{"formula": "SnNb3S6", "sg": "P63/mcm", "xc": "DFT-r2SCAN", "mean on-site force constant Φii of Sn [N/m]": 41, "mean on-site force constant Φii of Nb [N/m]": 292, "mean on-site force constant Φii of S [N/m]": 168}
{"formula": "orthorhombic Ga2BaO3S", "sg": "Imm2", "xc": "DFT-r2SCAN", "mean on-site force constant Φii of Ba [N/m]": 75, "mean on-site force constant Φii of Ga [N/m]": 330, "mean on-site force constant Φii of O [N/m]": 216, "mean on-site force constant Φii of S [N/m]": 151}
{"formula": "breyite (CaSiO3)", "sg": "P-1", "xc": "DFT-r2SCAN", "mean on-site force constant Φii of Ca [N/m]": 122, "mean on-site force constant Φii of Si [N/m]": 755, "mean on-site force constant Φii of O [N/m]": 311}
{"formula": "CsSbO(OH)4", "sg": "P-1", "xc": "DFT-r2SCAN", "mean on-site force constant Φii of Cs [N/m]": 36, "mean on-site force constant Φii of Sb [N/m]": 628, "mean on-site force constant Φii of O [N/m]": 351, "mean on-site force constant Φii of H [N/m]": 255}
{"formula": "Sr2RuH6", "sg": "Fm-3m", "xc": "DFT-r2SCAN", "mean on-site force constant Φii of Sr [N/m]": 87, "mean on-site force constant Φii of Ru [N/m]": 440, "mean on-site force constant Φii of H [N/m]": 76}
{"formula": "monoclinic manganese rhodium selenide Mn2RhSe4", "sg": "Cm", "xc": "DFT-r2SCAN", "mean on-site force constant Φii of Mn [N/m]": 85, "mean on-site force constant Φii of Rh [N/m]": 187, "mean on-site force constant Φii of Se [N/m]": 109}
{"formula": "rhombohedral SnSrB2S6", "sg": "R-3", "xc": "DFT-r2SCAN", "mean on-site force constant Φii of Sr [N/m]": 67, "mean on-site force constant Φii of Sn [N/m]": 160, "mean on-site force constant Φii of B [N/m]": 294, "mean on-site force constant Φii of S [N/m]": 168}
{"formula": "Sr4Se3S", "sg": "R-3m", "xc": "r²SCAN+rVV10", "mean on-site force constant Φii of Sr [N/m]": 80, "mean on-site force constant Φii of Se [N/m]": 78, "mean on-site force constant Φii of S [N/m]": 73}